crystal & symmetry & functional & result \\
\hline
Cs2MgBr4 & I4/mmm & r2SCAN with spin–orbit coupling & SO split-off energy 0.26 eV; spin splitting of the valence band 0.00 meV; spin-splitting parameter α of the valence band 0.00 eV Å; spin splitting of the conduction band 0.00 meV; conduction band spin splitting parameter α$_c$ 0.00 eV Å \\
InUCl$_5$ & C2/c & r2SCAN+U & average net Bader charge per In atom 0.86 e; average net Bader charge per U atom 2.43 e; average net Bader charge per Cl atom -0.66 e \\